First-principles data

SiH3 adsorbed on a free monolayer of MoS2, coverage 0.72 per nm², intact by RPBE-D3//r2SCAN+rVV10 (remark: not checked against measurements; the gap nearly closes, so it's sensitive to the cell and method) => adsorption energy (negative if bound) -0.46 eV
CCN on the Al/Ir-terminated (110) surface of IrAl by optB88-vdW//rev-vdW-DF2 (remark: the same calculation in rev-vdW-DF2 missed its lab check) => formation energy (against CH4(g), NH3(g) and H2(g)) 4.45 eV
CHC(C)O adsorbed on Rh(211) with an O precoverage of 16.9 nm⁻², in-plane cell area 1.07 nm² by rev-vdW-DF2 (remark: this method missed its lab check on clean surfaces; the surface itself rearranges; the layer rearranges into a higher form than its reference, and a lower one may exist; an adsorbed state may be short-lived; the layer has a lower arrangement that the search missed; may include a further rebuilding of the surface; the layer is metastable) => formation energy (against CH4(g), H2O(g) and H2(g)) 5.52 eV, change in adsorption energy from the clean surface (positive if weaker) 2.07 eV
Σ11 (113) symmetric tilt grain boundary about the [1-10] axis in fluorite CoSi2, with Co substituting for Si, number of solute atoms per unit GB area = 1.07 nm⁻² by RPBE (remark: not checked against measurements) => segregation energy from the same sort of site in bulk CoSi2 (negative if bound) (most stable site) -1.02 eV